DFT results

HSEsol+SOC run on Ir3Rh5Sn4 intermetallic (Pm, no. 6) (remark: doubtful: it includes the strain energy of another functional's geometry) finished: alloy formation enthalpy from the Pnma parent compounds Rh2Sn and Ir2Sn = -1.164 meV/atom
vdW-DF3-opt2 run on IrRhSn intermetallic (Pnma, no. 62) (remark: doubtful: it includes the strain energy of another functional's geometry) finished: alloy formation enthalpy from the Pnma parent compounds Rh2Sn and Ir2Sn = 3.274 meV/atom